First-principles data

With r2SCAN on HSE06 geometries, we obtain for a Bi–Te defect pair (BiSi–TeSi) in Si (charge 0, spin 1/2, about C3v symmetry, nucleus: Bi with 3 Si at 2.62 to 2.63 Å and 1 Te at 3.21 Å, part of the defect, 3.99 Å from the atom with the most spin) (remark: probably depends on the cell's size) a net spin on the atom (in its Voronoi cell) of 0.010 electrons.

With r2SCAN on HSE06 geometries, we obtain for Al on Si's site next to Si on Hf's site in HfSiO4 (I41/amd) (charge -2, spin 1/2, about C1 symmetry, nucleus: Si with 3 O at 1.67 to 1.77 Å, part of the defect and with the most spin) a net spin on the atom (in its Voronoi cell) of 0.630 electrons.

Calculations on a F–Ti defect pair (FO–TiMg) in MgO (charge 0, spin 3/2, about Cs symmetry, nucleus: Ti with 5 O at 2.22 to 2.23 Å and 1 F at 2.28 Å, part of the defect and with the most spin) with hybrid DFT (HSE06) yield a net spin on the atom (in its Voronoi cell) of 2.159 electrons, a net s spin on the atom (in its PAW sphere) of 0.022 electrons, a net p spin on the atom (in its PAW sphere) of 0.020 electrons and a net d spin on the atom (in its PAW sphere) of 1.942 electrons.

Calculations on Nb on Si's site in zinc-blende SiGe (F-43m) (an ordered alloy, charge -1, spin 1, about Td symmetry, nucleus: Si with 4 Ge at 2.38 to 2.40 Å, 3.96 Å from the atom with the most spin, mean of 12 alike) with PBEsol on HSE06 geometries yield a net spin on the atom (in its Voronoi cell) of 0.018 electrons.

With hybrid DFT (HSE06), we obtain for F on O's site next to La on Al's site in alpha-Al2O3 (R-3c) (charge 0, spin 1/2, about C1 symmetry, nucleus: F with 1 Al at 1.75 Å and 1 La at 2.22 Å, part of the defect, 2.72 Å from the atom with the most spin) (remark: this charge is never the stable one) a net spin on the atom (in its Voronoi cell) of 0.126 electrons, a net s spin on the atom (in its PAW sphere) of 0.006 electrons and a net p spin on the atom (in its PAW sphere) of 0.040 electrons.

With PBEsol on HSE06 geometries, we obtain for a F–Ge defect pair (FC–GeSi) in 4H-SiC (4H polytype, charge 0, spin 1/2, on the hexagonal site of Si and the quasi-cubic site of C, about C1 symmetry, nucleus: F with 1 Si at 1.65 Å, part of the defect, 2.27 Å from the atom with the most spin) a net spin on the atom (in its Voronoi cell) of 0.017 electrons.

Calculations on a C–Zr defect pair (CN–ZrAl) in AlN (charge -1, spin 1/2, about Cs symmetry, nucleus: C with 3 Al at 1.89 to 1.91 Å and 1 Zr at 2.14 Å, part of the defect, 2.14 Å from the atom with the most spin) with DD-PBE0 on HSE06 geometries yield a net spin on the atom (in its Voronoi cell) of 0.025 electrons.

Calculations on a La–W defect pair (LaZr–WHf) in HfZrO₄ (No. 7) (polar orthorhombic phase, Hf and Zr in alternate (001) planes, charge -3, spin 1, about C1 symmetry, nucleus: O with 1 Hf at 2.02 Å, 1 W at 2.10 Å and 1 La at 2.40 Å, 2.1 Å from the atom with the most spin) with r2SCAN on HSE06 geometries yield a net spin on the atom (in its Voronoi cell) of 0.086 electrons.

With hybrid DFT (HSE06), we obtain for a Nb–vacancy defect pair (NbZr–VO) in baddeleyite (ZrO₂) (charge -2, spin 1/2, on the O site with 4 Zr at a mean 2.21 Å, about C1 symmetry, nucleus: Zr with 7 O at 2.05 to 2.28 Å, 3.47 Å from the atom with the most spin) a net spin on the atom (in its Voronoi cell) of 0.002 electrons, a net s spin on the atom (in its PAW sphere) of 0.002 electrons and a net d spin on the atom (in its PAW sphere) of 0.001 electrons.

With DD-PBE0 on HSE06 geometries, we obtain for substitutional vanadium on the Si site in β-Si₃N₄ (charge -1, spin 1, about Cs symmetry, nucleus: V with 4 N at 1.88 to 1.94 Å, part of the defect and with the most spin) a net spin on the atom (in its Voronoi cell) of 1.810 electrons.

Calculations on a W substitutional (WC) in cubic C (No. 227) (charge +1, spin 1/2, about D2d symmetry, nucleus: C with 4 C at 1.53 to 1.56 Å, 2.97 Å from the atom with the most spin, mean of 4 alike) with r2SCAN on HSE06 geometries yield a net spin on the atom (in its Voronoi cell) of -0.001 electrons.

Calculations on Ti on In's site next to interstitial O in bixbyite In2O3 (Ia-3) (charge +2, spin 1/2, on the In site with 6 O at a mean 2.19 Å, about C1 symmetry, nucleus: Ti with 7 O at 1.91 to 2.13 Å, part of the defect, 2.13 Å from the atom with the most spin) with hybrid DFT (HSE06) yield a net spin on the atom (in its Voronoi cell) of -0.017 electrons, a net s spin on the atom (in its PAW sphere) of -0.001 electrons, a net p spin on the atom (in its PAW sphere) of -0.002 electrons and a net d spin on the atom (in its PAW sphere) of -0.017 electrons.

Calculations on a Si–Ti defect pair (SiHf–TiHf) in monoclinic HfO₂ (charge -1, spin 1/2, about C1 symmetry, nucleus: Hf with 7 O at 2.05 to 2.25 Å, 3.33 Å from the atom with the most spin) with hybrid DFT (HSE06) yield a net spin on the atom (in its Voronoi cell) of 0.003 electrons and a net d spin on the atom (in its PAW sphere) of 0.002 electrons.

With r2SCAN on HSE06 geometries, we obtain for substitutional Ag on the Ti site (AgTi) in rutile TiO₂ (charge 0, spin 1/2, about D2h symmetry, nucleus: Ti with 6 O at 1.90 to 2.01 Å, 3.6 Å from the atom with the most spin, mean of 4 alike) (remark: this charge is never the stable one) a net spin on the atom (in its Voronoi cell) of 0.015 electrons.

Calculations on the Sb–vacancy pair (SbGe–VGe) in Ge (at the measured lattice, charge -1, spin 1, about C3v symmetry, nucleus: Ge with 4 Ge at 2.45 to 2.46 Å, 4.24 Å from the atom with the most spin, mean of 3 alike) with r2SCAN on HSE06 geometries (remark: the ground state is unsure; probably depends on the cell's size) yield a net spin on the atom (in its Voronoi cell) of 0.023 electrons.

With r2SCAN on HSE06 geometries, we obtain for a Cd–vacancy defect pair (CdGa–VP) in GaP (charge +1, spin 1/2, about Cs symmetry, nucleus: Ga with 4 P at 2.36 to 2.39 Å, 3.68 Å from the atom with the most spin, mean of 2 alike, the higher in isotropic coupling's size of 2 such) (remark: this charge is never the stable one) a net spin on the atom (in its Voronoi cell) of 0.007 electrons.

With DD-PBE0 on HSE06 geometries, we obtain for a Hf–Zr defect pair (HfSi–ZrSi) in quartz (SiO₂) (No. 154) (charge +1, spin 1/2, about C1 symmetry, nucleus: Si with 4 O at 1.61 Å, 4.21 Å from the atom with the most spin) a net spin on the atom (in its Voronoi cell) of 0.000 electrons.

With DD-PBE0 on HSE06 geometries, we obtain for a W interstitial (Wᵢ) in GaAs (charge +2, spin 1, about C3v symmetry, nucleus: Ga with 4 As at 2.38 to 2.53 Å and 1 W at 2.69 Å, 2.69 Å from the atom with the most spin, mean of 3 alike) a net spin on the atom (in its Voronoi cell) of 0.029 electrons.

Calculations on a K atom occupying a Zn lattice site in B4 ZnO (charge 0, spin 1/2, about Cs symmetry, nucleus: Zn with 4 O at 1.96 to 1.99 Å, 3.34 Å from the atom with the most spin, mean of 2 alike) with hybrid DFT (HSE06) yield a net spin on the atom (in its Voronoi cell) of -0.001 electrons.

Calculations on substitutional Cr on the La site (CrLa) in hexagonal La₂O₃ (No. 164) (charge -2, spin 5/2, about C1 symmetry, nucleus: Cr with 2 O at 2.03 Å, part of the defect and with the most spin) with DD-PBE0 on HSE06 geometries (remark: this charge is never the stable one; the ground state is unsure) yield a net spin on the atom (in its Voronoi cell) of 4.426 electrons.

Calculations on Mn on Ti's site in tetragonal SrTiO3 (I4/mcm) (charge -1, spin 2, about C1 symmetry, nucleus: Ti with 6 O at 1.83 to 2.04 Å, 3.91 Å from the atom with the most spin) with DD-PBE0 on HSE06 geometries (remark: some of the distortion may be the host's own) yield a net spin on the atom (in its Voronoi cell) of 0.024 electrons.

Calculations on La on Zr's site next to Y on Zr's site in ZrSiO4 (I41/amd) (charge 0, spin 1, about C1 symmetry, nucleus: Si with 4 O at 1.60 to 1.62 Å, 6.5 Å from the atom with the most spin) with r2SCAN on HSE06 geometries (remark: the defect's images may have set the spin's place) yield a net spin on the atom (in its Voronoi cell) of -0.015 electrons.

Calculations on substitutional Pd on the Sn site (PdSn) in rutile SnO₂ (No. 136) (charge -1, spin 1/2, about C2h symmetry, nucleus: Sn with 6 O at 2.00 to 2.08 Å, 3.19 Å from the atom with the most spin, mean of 2 alike) with r2SCAN on HSE06 geometries yield a net spin on the atom (in its Voronoi cell) of 0.002 electrons.

With hybrid DFT (HSE06), we obtain for an Al–F defect pair (AlGa–FN) in GaN (charge +1, spin 1/2, about Cs symmetry, nucleus: Ga with 4 N at 1.94 to 1.95 Å, 3.13 Å from the atom with the most spin, mean of 2 alike) (remark: this charge is never the stable one) a net spin on the atom (in its Voronoi cell) of 0.008 electrons, a net s spin on the atom (in its PAW sphere) of 0.003 electrons, a net p spin on the atom (in its PAW sphere) of 0.003 electrons and a net d spin on the atom (in its PAW sphere) of 0.002 electrons.